DFT results

SevenNet-0 (machine-learned potential) run on (001)-oriented NiCoSi4 surface (space group #12), 12.8 Å film finished: specific surface energy = 1.20 J/m^2
PET-OMAD-S (machine-learned potential) run on (110)-oriented ordered Sc0.75In0.25N surface (space group #123), 4.6 Å film finished: specific surface energy = 1.14 J/m^2
GGA-PBE run on (001)-oriented NbTiN2 surface (space group #141), 8.6 Å film (remark: doubtful: it includes the strain energy of another functional's geometry) finished: specific surface energy = 1.22 J/m^2
LDA run on Fe (space group Fm-3m), (111) surface, 3.9 Å film (remark: doubtful) finished: specific surface energy = 3.23 J/m^2; vs lab value: Fe (δ, Im-3m): mean surface energy 2.08 J/m² (at the melting point)
PET-MAD-S 1.6 (machine-learned potential) run on osbornite (titanium(III) nitride), (001) facet, 16.8 Å film finished: specific surface energy = 1.30 J/m^2
GGA-PBE run on (110)-oriented Hf5C2N3 surface (space group #139), 9.1 Å film (remark: doubtful: it includes the strain energy of another functional's geometry) finished: specific surface energy = 1.64 J/m^2
GGA-PBE run on (10-10)-oriented Ga6AsP2Sb3 surface (space group #157), 18.7 Å film finished: specific surface energy = 0.32 J/m^2
GGA-PBE run on vanadium(II) selenide (VSe) (space group #194), (10-10) facet, 6.3 Å film (remark: doubtful: it includes the strain energy of another functional's geometry) finished: specific surface energy = 0.72 J/m^2
r²SCAN run on RbPb2AsBr2 (space group P-6m2), (11-20) surface, 8.6 Å film finished: specific surface energy = 0.26 J/m^2
PBE+D3(BJ) run on θ-Al2O3 (space group C2/m), (110) surface, 11.4 Å film (remark: doubtful: it includes the strain energy of another functional's geometry) finished: specific surface energy = 2.39 J/m^2; vs lab value: Al2O3 (phase not stated): mean surface energy 0.905 J/m² (face)
GGA-PBEsol run on CoNiGeSi (space group Pmc21), (010) surface, 11.7 Å film finished: specific surface energy = 2.23 J/m^2
GGA-PBE run on (001)-oriented fcc copper surface, 3.6 Å film (remark: doubtful: it includes the strain energy of another functional's geometry) finished: specific surface energy = 1.47 J/m^2; vs lab value: Cu (Fm-3m): mean surface energy 1.65 J/m² (solid-vapor)
GGA-PBE run on (110)-oriented NiCoSi2 surface (space group #123), 9.8 Å film (remark: doubtful: it includes the strain energy of another functional's geometry) finished: specific surface energy = 0.68 J/m^2
GGA-PBEsol run on (11-20)-oriented CuCo surface (space group #187), 6.1 Å film finished: specific surface energy = 2.33 J/m^2
GGA-PBEsol run on (11-20)-oriented ordered Cd0.5Zn0.5O surface (space group #156), 10.1 Å film finished: specific surface energy = 0.73 J/m^2
GGA-PBE run on (11-20)-oriented wurtzite aluminium nitride surface (space group #186), 6.2 Å film (remark: doubtful: it includes the strain energy of another functional's geometry) finished: specific surface energy = 2.45 J/m^2
GGA-PBEsol run on GeSb2Se2Te2 (space group R-3m), (10-11) surface, 7.1 Å film finished: specific surface energy = 0.30 J/m^2
PET-MAD-S 1.6 (machine-learned potential) run on (100)-oriented ordered Sc0.6Al0.4N surface (space group #12), 6.9 Å film finished: specific surface energy = 2.09 J/m^2
PET-OMAD-S (machine-learned potential) run on (11-20)-oriented AlBN2 surface (space group #156), 8.6 Å film finished: specific surface energy = 0.99 J/m^2
GGA-PBE run on LaTaO4 (space group Cmc21), (010) surface, 22.5 Å film finished: specific surface energy = 0.66 J/m^2
LDA run on (100)-oriented Hf4CN2 surface (space group #139), 11.2 Å film finished: specific surface energy = 1.99 J/m^2
SevenNet-l3i5 (machine-learned potential) run on (001)-oriented C11b CuHf2 surface, 22.3 Å film finished: specific surface energy = 1.65 J/m^2
LDA run on dibarium nitride (Ba2N) (space group #166), (11-20) facet, 3.9 Å film finished: specific surface energy = 0.53 J/m^2
SevenNet-0 (machine-learned potential) run on TaNbN2 (space group Imm2), (100) surface, 4.3 Å film finished: specific surface energy = 2.53 J/m^2